DFT-r2SCAN run on β-Si3N4, C_Si–P_Si complex, charge state -1 (remark: such values missed their lab check) finished: initial-state ΔE_B(N 1s) w.r.t. perfect crystal (one atom at r = 4.4 Å from defect center, higher-valued of 2 site types at this r) = -0.85 eV, initial-state Si 2p BE shift vs. pristine bulk (one atom, 4.8 Å from defect center) = -0.27 eV, initial-state N 1s BE shift vs. pristine bulk (one atom, 5.5 Å from defect center) = -0.90 eV
DFT-r2SCAN run on amorphous multicomponent oxide with In, Ga and Zn cations in a mole ratio of 4:2:3, O atom (bonded to 2 In and 1 Ga; 3.15 Å from the defect) at an O vacancy holding two H (charge +2; as one H on metal and a hydroxyl; the missing O was bonded to 2 In and 2 Ga; nearest metals Ga at 1.8 Å, Ga at 2.2 Å, In at 2.4 Å, In at 2.5 Å and Zn at 3.5 Å) (remark: not checked against measurements; a learned potential made the glass; without the cell's charged background, about 0.2 eV higher per unit of positive charge; with the core hole its sign may differ) finished: initial-state oxygen 1s core-electron binding energy minus its mean value in the film without defects = -0.12 eV, defect-induced initial-state shift in the O 1s binding energy of the same atom = 0.33 eV
LAK on r2SCAN geometries run on amorphous multicomponent oxide with In, Ga and Zn cations in a mole ratio of 1:3:2, O atom (bonded to 2 In, 1 Ga and 1 Zn; to 1 In, 1 Ga and 1 Zn without the defect; 2.40 Å from the defect) at an O vacancy (charge 0; the missing O was bonded to 1 In and 3 Ga; nearest metals Ga at 1.4 Å, Ga at 1.5 Å, Ga at 2.4 Å, In at 2.4 Å and Ga at 3.2 Å) (remark: such values missed their lab check; a learned potential made the glass) finished: ¹⁷O NMR quadrupolar coupling parameter C_Q = 0.93 MHz
vdW-DF2 run on HCl adsorbate on the clean (110) surface of copper, coverage 0.93 per nm², reacted: split into Cl (on Cu) and H (on Cu), 1 Cl-H bond opened (remark: the same calculation in r2SCAN+rVV10 missed its lab check; other products may be lower) finished: reactive adsorption energy from the gas (negative if exothermic) = -1.26 eV